When orthorhombic Al2GaIn3As6 (space group Pmm2, No. 25) is calculated with r2SCAN, the m_e* is 0.06 m0.
We ran HSE06 on Ba2Al3Si (space group P-6m2) (on the lattice of Ba2Ga3Si) and found that its electronic DOS in a window of about ±0.2 eV centered on the Fermi energy is 0.498 states/eV per atom.
When Cs3AuIBr (space group Imm2) is calculated with r²SCAN+SOC, the V/N is 52.1 A^3/atom.
When orthorhombic Au4Sr4As3P (space group Imm2, No. 44) is calculated with HSE06, the calculated band gap is 0.63 eV.